Simulation summary

* hexagonal La2O3 (space group P-3m1), C on La's site, net spin 1 μB at charge -2 and 2 μB at charge -3, in a metastable form at charge -2: DD-r2SCAN (remark: one charge is never the lowest (negative U); the same atoms are lower as another defect) transition level above valence band (-2/-3) 3.92 eV, transition level below conduction band (-2/-3) 2.11 eV
* OH on S's site in free-standing monolayer MoSSe (Janus 2H): r2SCAN+rVV10 (remark: such values missed their lab check) transition level above valence band (+1/0) 1.18 eV, transition level below conduction band (+1/0) 0.48 eV, transition level relative to the vacuum level (+1/0) -4.70 eV
* LiNbO3-type lithium tantalate, Re on the Ta site (Re_Ta): DD-RSH-CAM (remark: spin-orbit coupling matters here, and is left out; a charge may not be stable; less sure for a partly filled d or f shell) transition level above valence band (-1/-2) 6.06 eV, transition level below conduction band (-1/-2) 0.48 eV
* HfSiO4 (space group I41/amd), F on O's site next to N on O's site, in its lowest form at each charge: DD-r2SCAN (remark: the pair may not be bound; its two charges lie on unlike sites or axes; not checked against measurements) transition level above valence band (+2/+1) 1.49 eV, pressure coefficient of the transition level's height above the valence band (+2/+1) 3 meV/GPa, pressure coefficient of the transition level's depth below the conduction band (+2/+1) 21 meV/GPa
* magnesium aluminate spinel, Ru on the Al site (Ru_Al): hybrid DFT (HSE06) (remark: less sure for a partly filled d or f shell; the host's gap may be too narrow) transition level above valence band (+2/+1) 1.20 eV, transition level below conduction band (+2/+1) 5.98 eV, transition level above valence band (+1/0) 2.78 eV, transition level below conduction band (+1/0) 4.40 eV, transition level above valence band (0/-1) 4.42 eV, transition level below conduction band (0/-1) 2.76 eV
* hexagonal germanium dioxide, Li on the Ge site (Li_Ge): DD-RSH-CAM (remark: the host's gap may be too wide) transition level above valence band (+2/0) 4.11 eV, transition level below conduction band (+2/0) 4.27 eV, transition level above valence band (0/-1) 4.82 eV, transition level below conduction band (0/-1) 3.56 eV, transition level above valence band (-1/-2) 5.51 eV, transition level below conduction band (-1/-2) 2.87 eV
* α-quartz silica, vacancy–Sn complex (v_Si–Sn_Si), spin magnetic moments of 0 and 1 μB in charge states 0 and -1, respectively: hybrid DFT (HSE06) (remark: the same atoms are lower as another defect) transition level above valence band (0/-1) 3.11 eV, transition level below conduction band (0/-1) 4.71 eV
* 2H-MoSe2 (space group P63/mmc), interstitial Li: r2SCAN+rVV10 with HSE06 band edges + a hydrogenic model with r2SCAN's band mass (remark: a lower state may be missing) transition level above valence band (+1/0) 1.34 eV, transition level below conduction band (+1/0) 0.05 eV
* monoclinic HfO2 (space group P21/c), Sc on Hf's site next to interstitial Cu, net spin 1 μB at charge -1 and 0 μB at charge -2: HISS (remark: one charge is never the lowest (negative U); this method missed its lab check) transition level above valence band (-1/-2) 5.65 eV, transition level below conduction band (-1/-2) 0.93 eV
* an extra Co atom in amorphous HfAl2O5, mean over cells' lowest sites: r2SCAN+rVV10 on r2SCAN geometries (remark: not checked against measurements; a learned potential made the glass) transition level above valence band (+3/+2) 0.80 eV, transition level above valence band (+2/+1) 2.76 eV, transition level above valence band (+1/0) 3.80 eV, transition level above valence band (0/-1) 4.10 eV
* 4H-silicon carbide, Mg–Cl complex (Mg_Si–Cl_C), lowest formation energy configuration for each q: DFT (r2SCAN) (remark: not checked against measurements) transition level above valence band (0/-1) 2.36 eV, pressure coefficient of the transition level's height above the valence band (0/-1) 6 meV/GPa, pressure coefficient of the transition level's depth below the conduction band (0/-1) -4 meV/GPa
* MgZnO2 (space group Pmc21), Rh on Zn's site, an ordered alloy: G0W0 from r2SCAN + r2SCAN relaxation energies (remark: less sure for a partly filled d or f shell; a charge may not be stable; an unsure finite-size correction; the host's gap may be too narrow; not converged with the cell's size; not checked against measurements) transition level above valence band (+3/+2) 0.15 eV